Simulation summary

r2SCAN run on trigonal Cd1 Mg1 S2 in P3m1, No. 156, In on the Cd site (site 2 of 3), sublattice concentration 1/9 finished: theoretical width of the largest electronic gap close to EF = 2.015 eV, theoretical E_gap (HOMO-LUMO) = 0.000 eV
LDA run on chalcopyrite CdSnAs2 in I-42d, No. 122, Ag on the Cd site, sublattice concentration 1/8 (remark: doubtful) finished: cell spin magnetic moment = 0.027 Bohr magnetons, largest local magnetic moment (spin contribution) = 0.003 Bohr magnetons
r2SCAN run on tetragonal Hg1 Sb2(110) slab in I4_1/amd, No. 141, thickness t = 4.1 Å finished: E_vac − E_VBM = 4.38 eV
HSE06 run on trigonal Mo2 S8 W1 Zr1 in P3m1, No. 156, Bi on the Mo site (site 2 of 2), sublattice concentration 1/8 finished: density of states N(E) averaged over approximately EF ± 0.4 eV = 0.156 states/eV per atom
r2SCAN run on GeSi6C in Pmm2, As substituting for Si (site 1 of 6), 1 in 48 finished: density of states N(E) averaged over approximately EF ± 0.4 eV = 0.095 states/eV per atom
PBEsol run on In3 Pd2, (100) thin film, thickness ≈ 11 Å finished: a = 3.573 angstrom, lattice parameter b = 7.282 angstrom, average nearest-neighbor distance ⟨dNN⟩ = 2.700 angstrom, out-of-plane distance between the outermost atoms = 9.674 angstrom
HSE06 run on wolframite-type GaTaO4 in P2/c, No. 13, Zr on the Ga site, sublattice concentration 1/4 (remark: doubtful: it includes the strain energy of another functional's geometry) finished: ΔE_sub = -2.58 eV
rVV10 run on O1-NiO2 in P-3m1, Be substituting for Ni, 1 in 9 finished: cell spin magnetic moment = 2 Bohr magnetons, largest local magnetic moment (spin contribution) = 0.215 Bohr magnetons
PET-OMat-S (machine-learned potential) run on monoclinic Cd5 Hg3 Se4 Te4 in Pm, No. 6, P on the Te site (site 1 of 4), sublattice concentration 1/8 finished: ΔE_sub = 1.29 eV
LDA run on rhombohedral Cl6 Nb1 Rb1 in R-3, No. 148 (remark: doubtful) finished: electron effective mass m* = 1.20 m_0
r2SCAN+SOC run on tetragonal Ir2 Pd1 Zr1 in P4/mmm, No. 123, neutral Ir-on-Zr antisite defect, 32 atoms per supercell finished: density of states N(E) averaged over approximately EF ± 0.4 eV = 0.808 states/eV per atom
r2SCAN+SOC run on tetragonal Ag1 La5 Sn2 in I4/mmm, No. 139 finished: density of states N(E) averaged over approximately EF ± 0.4 eV = 1.022 states/eV per atom
MS-B86bl run on Pt1 Sc2 Sn1, (110) thin film, thickness: approx. 9 Å, indexing: ordered cell, substitution: Y for outermost Sc finished: E_vac − EF = 3.13 eV
LDA run on orthorhombic Hf1 Mo1 O8 V2(010) slab in Cmm2, No. 35, thickness t = 10.0 Å finished: theoretical E_gap = 0.00 eV
r2SCAN run on cubic Al1 Ir1 Ru1 Ti1 in F-43m, No. 216 finished: hole effective mass mh* harmonically averaged over directions = 0.184 m_0
PBEsol run on tetragonal Co3 Fe1 Ga4 in P4/mmm, No. 123, Sn on the Ga site (next to 4 Co and 4 Fe), sublattice concentration 1/16 finished: ΔE_sub = 1.04 eV
r2SCAN run on tetragonal Ca1 Ga6 Ni1 in P4/mmm, No. 123, neutral Ga-site vacancy (5-fold site), 32 atoms per supercell finished: density of states N(E) averaged over approximately EF ± 0.4 eV = 0.303 states/eV per atom
BLYP run on MnFe6Al5 in Cmmm finished: density of states N(E) averaged over approximately EF ± 0.4 eV = 1.153 states/eV per atom, spin polarization around the Fermi energy = -24.23 %, largest local magnetic moment (spin contribution) = 1.829 Bohr magnetons
r2SCAN run on scheelite-type YVO4 in I41/a, Sn substituting for Y, 1 in 4 finished: a = 5.000 angstrom, c = 11.14 angstrom, average bond length at the dopant site (8 nearest neighbors) = 2.309 angstrom, volumetric strain based on volume per atom = -1.599 %
r2SCAN+SOC run on trigonal Al2 La1 Si2 in P-3m1, No. 164, neutral Si-site vacancy, vs. pure elements, 45 atoms/cell (remark: doubtful: it includes the strain energy of another functional's geometry) finished: formation energy E_f = 2.18 eV
PBEsol run on Cs4 O4 Pt1, (010) thin film, approximately 13 Å thick, indexed in the unit cell of the ordered structure finished: a = 6.608 angstrom, lattice parameter b = 10.18 angstrom, average nearest-neighbor distance ⟨dNN⟩ = 2.320 angstrom, out-of-plane distance between the outermost atoms = 12.22 angstrom
HISS run on Ga2SSeTe in Cm finished: theoretical E_gap = 1.87 eV
rVV10 run on YHBrI in P63mc finished: hole effective mass mh* harmonically averaged over directions = 0.962 m_0, GH = 17.06 GPa, modulus of elasticity (Hill average) = 43.04 GPa, elastic constant C11 = 88.55 GPa, elastic constant C12 = 23.91 GPa
DD-RSH-CAM run on monoclinic Al1 K1 S2 in C2, No. 5, Pb on the Al site (site 2 of 2), sublattice concentration 1/8 finished: theoretical width of the largest electronic gap close to EF = 2.743 eV, theoretical E_gap (HOMO-LUMO) = 2.685 eV, cell spin magnetic moment = 1 Bohr magnetons, largest local magnetic moment (spin contribution) = 0.244 Bohr magnetons